Ta4Zr2C3 (P31m) | DFT-LDA | near-Fermi-level density of states (DOS, window half-width ≈ 0.2 eV): 0.775 states/eV per atom